## PbLaAgSeTe2 (space group Cmcm)
BLYP results
hole mass (harmonic mean over directions): 0.584 m_e

## Rb2LaScS4 (space group P2/m)
r²SCAN results
hole mass (harmonic mean over directions): 0.687 m_e

## HLuSeTe (space group Pm)
r²SCAN+D3(BJ) results
hole mass (harmonic mean over directions): 0.336 m_e

## MgCd2Hg2S5 (space group R3m)
r²SCAN results
hole mass (harmonic mean over directions): 0.292 m_e

## La2O6SnSr (space group R-3)
r²SCAN+rVV10 results
hole mass (harmonic mean over directions): 1.195 m_e

## Ag2CaSe2 (space group P-3m1)
GGA-PBEsol results
hole mass (harmonic mean over directions): 0.196 m_e
shear modulus (Hill average): 24.30 GPa
Young's modulus (Hill average): 64.36 GPa
elastic constant C11: 96.77 GPa
elastic constant C12: 48.41 GPa

## CaMo2O8Pb (space group I-4)
r²SCAN results
hole mass (harmonic mean over directions): 1.887 m_e
highest zone-centre vibration of the computed cell: 890.9 cm⁻¹
energy of mixing from PbMoO4 and CaMoO4 in the I41/a structure: 10.80 meV/atom

## AgGa3P2Se2 (space group P-4m2)
vdW-DF3-opt1 results
hole mass (harmonic mean over directions): 0.151 m_e

## BaMoO6P (space group P312)
rMS-RPBEl results
remark: not the ground state; doubtful
hole mass (harmonic mean over directions): 2.608 m_e

## AuNa4P2Rb (space group R-3m)
SCAN+rVV10 results
hole mass (harmonic mean over directions): 0.614 m_e

## Pt4S3Se (space group I-42m)
SG4 results
remark: doubtful
hole mass (harmonic mean over directions): 0.367 m_e

## KLu2O6Ta (space group C2/m)
GGA-PBEsol results
remark: doubtful
hole mass (harmonic mean over directions): 1.952 m_e

## AsCaO6Sb (space group P312)
mBJ results
remark: doubtful
hole mass (harmonic mean over directions): 4.870 m_e

## BaF6Ge (space group R-3)
r²SCAN results
hole mass (harmonic mean over directions): 4.187 m_e
elastic constant C11: 37.21 GPa
elastic constant C12: 13.66 GPa
elastic constant C13: 8.39 GPa
elastic constant C33: 43.72 GPa

## Y2ScInN4 (space group P4mm)
r²SCAN results
hole mass (harmonic mean over directions): 0.402 m_e

## AgRbS (space group P63/mmc)
PBEsol+D3(BJ) results
hole mass (harmonic mean over directions): 0.199 m_e